Calculated properties

Crystal  Symmetry  System  Functional  Remark  Result
InNiSc₂  #123  -  MACE-MPA-0 (machine-learned potential)  -  lowest optical phonon frequency at Γ (imaginary shown as negative) 94.87 cm-1
GeNi₇  #225  (001) plane strained biaxially by +2.4%  PET-OMat-S (machine-learned potential)  -  lowest optical phonon frequency at Γ (imaginary shown as negative) 94.72 cm-1
CCo₃Ta₈  #89  -  MACE-MPA-0 (machine-learned potential)  -  lowest optical phonon frequency at Γ (imaginary shown as negative) -223.3 cm-1
L12 Pt₃Ti  #221  -2% strain applied along the [111] axis  HSE06 hybrid DFT  -  lowest optical phonon frequency at Γ (imaginary shown as negative) 97.72 cm-1
NiSiY₂  #38  -  DFT (PBEsol)  -  lowest optical phonon frequency at Γ (imaginary shown as negative) 122.3 cm-1
CdNiPbRh  #216  -  HSE06 hybrid DFT  -  lowest optical phonon frequency at Γ (imaginary shown as negative) 87.11 cm-1
CuRu₂Y₃  #123  -  DFT (PBEsol)  -  lowest optical phonon frequency at Γ (imaginary shown as negative) 70.23 cm-1; basal-plane ρ_e-ph at 300 K 13.93 μΩ-cm; ρ_c (phonon-limited, 300 K) 10.88 μΩ-cm; EPC constant λ 0.224; electron mean free path at 300 K 13.31 nm
CaScZn4  Pmmm  +1% biaxial strain in the (001) plane  r2SCAN meta-GGA  -  lowest optical phonon frequency at Γ (imaginary shown as negative) 89.34 cm-1
CuNiTe  #216  under an applied pressure of 15 GPa  r2SCAN meta-GGA  -  lowest optical phonon frequency at Γ (imaginary shown as negative) 158.2 cm-1
Cd₃HgS₃Te  #160  -  r2SCAN meta-GGA  -  lowest optical phonon frequency at Γ (imaginary shown as negative) 26.65 cm-1
Co₂FeLa  #166  -  HSE06 hybrid DFT  -  lowest optical phonon frequency at Γ (imaginary shown as negative) 63.71 cm-1
In₃Rh₂  #164  under an applied pressure of 8 GPa  HSE03  -  lowest optical phonon frequency at Γ (imaginary shown as negative) 114.8 cm-1
HfOTi₂  #65  -  r2SCAN meta-GGA  -  lowest optical phonon frequency at Γ (imaginary shown as negative) 155.8 cm-1; EPC constant λ 0.300; electron mean free path at 300 K 6.920 nm
Ta2NbRu  P4/mmm  -2.25% biaxial strain in the (100) plane, other dimensions held  r2SCAN meta-GGA  -  lowest optical phonon frequency at Γ (imaginary shown as negative) 130.1 cm-1
Mg₂S₃TeZn₂  #38  -2.4% strain applied along the [010] axis  r2SCAN meta-GGA  -  lowest optical phonon frequency at Γ (imaginary shown as negative) 50.22 cm-1; relative permittivity ε_r (electronic contribution, averaged over directions) 5.064; polarization-averaged long-wavelength refractive index 2.250
Br₂GaI  #2  under an applied pressure of 2 GPa  r²SCAN+D3(BJ)  -  lowest optical phonon frequency at Γ (imaginary shown as negative) 39.72 cm-1
MoSi₂V  #25  -  DFT (PBEsol)  -  lowest optical phonon frequency at Γ (imaginary shown as negative) 163.1 cm-1; EPC constant λ 0.440; electron mean free path at 300 K 4.987 nm
MgO2  Pa-3  -  r2SCAN meta-GGA  -  lowest optical phonon frequency at Γ (imaginary shown as negative) 228.0 cm-1; mean phonon thermal conductivity κ_ph at a temperature of 300 K 39.82 W m-1 K-1; average lattice thermal conductivity of the isotopically pure crystal at 300 K 42.38 W m-1 K-1
As₂Bi₆La₃Sb  #12  (010) plane strained biaxially by +1%  PET-OMat-S (machine-learned potential)  doubtful: it relaxed to a cell whose proportions differ from the given one's by over 8%  lowest optical phonon frequency at Γ (imaginary shown as negative) 16.98 cm-1
Cd₂P₄SiSn  #82  (110) plane strained biaxially by -2.4%  DFT (PBEsol)  -  lowest optical phonon frequency at Γ (imaginary shown as negative) 54.74 cm-1
TaVTi4Ga2  I4/mmm  +2% biaxial strain in the (001) plane  r2SCAN meta-GGA  -  lowest optical phonon frequency at Γ (imaginary shown as negative) 77.29 cm-1
CdNaSb  #129  -  PET-OMat-S (machine-learned potential)  -  lowest optical phonon frequency at Γ (imaginary shown as negative) 39.59 cm-1
Ag₂CdHfS₂Te₂  #42  -  rev-vdW-DF2  -  lowest optical phonon frequency at Γ (imaginary shown as negative) 19.35 cm-1
HfCrSi2C4  P3m1  on the lattice of HfTaSi2C4  MACE-MPA-0 (machine-learned potential)  -  lowest optical phonon frequency at Γ (imaginary shown as negative) 72.27 cm-1